Calculated properties

With DFT (r2SCAN), we obtain for HfZr2TiO8 in #12 (remark: doubtful: it includes the strain energy of another functional's geometry) a formation energy of -3.65 eV per atom.